First-principles data

Within rev-vdW-DF2, ordered BaCdPBr0.75Cl0.25 [R3m] is found to have an energy of mixing ΔE_mix (reference states: BaCdPCl and BaCdPBr, both in space group R3m) of 0.913 meV per atom. Within N12, intermetallic Ir7NiSn4 [C2/m] (remark: doubtful: it includes the strain energy of another functional's geometry) is found to have an enthalpy of formation of -0.16 eV/atom. Within r2SCAN meta-GGA, a neutral vacant Nb site (site 3 of 4) in zirconium tantalum niobium nitride (ZrTaNb4N6) [P3m1] (48-atom cell, from the pure elements) is found to have a defect formation energy of 2.56 eV. Within HSE06 hybrid DFT, an ordered Ga0.2Al0.8P0.8As0.2(010) slab [Cm] (3.9 Å film) is found to have a calculated smallest direct gap of 3.041 eV. Within GGA-PBEsol, a neutral vacant Ti site (site 2 of 2) in Ti3GeO8 [Cmmm] (24-atom cell) (remark: doubtful: the moment doesn't fit the electron count, so bands are partly filled on this k-mesh) is found to have a cell spin magnetic moment of 3.531 μ_B and a maximum atom-resolved spin moment of 0.683 μ_B. Within PBEsol+DMFT, an intermetallic NiAgIn2(010) slab [Imm2] (4.3 Å film) is found to have a largest persistent d-electron local moment in the paramagnet of 0.094 μ_B, a highest instantaneous on-site magnetic moment of the d electrons of 0.971 μ_B and a mass enhancement m*/m of 1.225. Substitutional Cu on the Mg site in magnesium lanthanum manganese oxide (MgLa2MnO6) [R-3] (1 in 4) was studied in r2SCAN meta-GGA, where its a equals 5.514 Å, its c equals 13.26 Å, its doped-site bond distance d_avg, averaged over the 6 nearest neighbours equals 2.028 Å and its lattice volume change on a per-atom basis equals -0.035 %. Within r²SCAN+D3(BJ), MoNbS2Se2 [Cm] is found to have an a of 12.44 Å, a unit cell dimension b of 3.326 Å, a c of 5.771 Å, a crystal density of 5.786 g/cm3, an avg. NN distance rNN of 2.460 Å and a conventional unit-cell parameter β of 98.91 degrees. Within HSE06 hybrid DFT, a neutral vacant Se site (site 1 of 3) in titanium selenide (Ti5Se8) [C2/m] (26-atom cell) is found to have a density of states N(E) averaged over approximately EF ± 0.4 eV of 0.373 states/eV per atom. Within r²SCAN+SOC, the (001) surface of Sc3BiTe2 [Immm] (12.4 Å film) is found to have a workfunction of 3.20 eV. Substitutional Li on the Ga site in intermetallic HfMn4Ga [F-43m] (1 in 4) was studied in r2SCAN meta-GGA (remark: doubtful: the cells may be in different spin or electronic states, so their differences needn't come from the stated change), where its a equals 7.172 Å, its doped-site bond distance d_avg, averaged over the 16 nearest neighbours equals 3.047 Å and its lattice volume change on a per-atom basis equals 17.41 %. intermetallic IrPtCo6Ni2 [Pm] was studied in HSE06 hybrid DFT, where its calculated Eg equals 0.00 eV. ordered Sn0.25Si0.25Ge0.5 [P-4m2] was studied in r2SCAN meta-GGA, where its a equals 4.118 Å and its c equals 23.43 Å. The (110) facet of cesium cobalt hydride (Cs3CoH6) [Fm-3m] (9.3 Å film) was studied in HSE06 hybrid DFT, where its ionisation energy equals 4.04 eV. Experiment gives ZnSe0.5Te0.5 (alloy, F-43m) a band gap of 2.3 eV. Zn2SeTe [P3m1] was studied in r²SCAN+D4+SOC, where its calculated widest band gap in the vicinity of the Fermi level equals 0.705 eV and its calculated highest occupied to lowest unoccupied eigenvalue gap equals 0.705 eV. HfZrS4 [C2/c] was studied in PET-OMAD-S+D3(BJ) (machine-learned potential), where its mean atomic volume equals 20.3 Å3/atom.